First-principles data

Formula & Space group & Case & Theory & Remark & Smallest-magnitude principal value of the ²⁷Al hyperfine tensor [MHz] & Aluminum-27 A-tensor principal value ranked second by magnitude [MHz] & Largest-magnitude principal value of the ²⁷Al hyperfine tensor [MHz] \\
\hline
AlN & - & Mn-on-Al substitution, charge +2, spin 1, about C3v symmetry, nucleus: Al with 4 N at 1.87 to 1.97 Å, 3.12 Å from the atom with the most spin, mean of 3 alike & HSE & the isotropic part lacks core polarization & 4.43 & 4.67 & 7.71 \\
α-Al2O3 & R-3c & Cl-on-O substitution complexed with a Zn-on-Al substitution, charge +1, spin 1/2, about C1 symmetry, nucleus: Al with 6 O at 1.82 to 2.01 Å, 1.87 Å from the atom with the most spin & HSE & the isotropic part lacks core polarization & -24.5 & -27.4 & -28.1 \\